When 3-atom Ir cluster on CH3-covered Si(111) with full coverage of one CH3 on each top-layer Si atom (lowest-energy isomer identified, without surface reaction) is calculated with rev-vdW-DF2 (remark: the same calculation in r2SCAN+rVV10 missed its lab check; rests on an intact structure that is metastable against reacting with the surface), the per-atom energy with the bulk metal as zero is 4.27 eV and the binding energy per atom relative to free atoms (positive = bound) is 3.44 eV.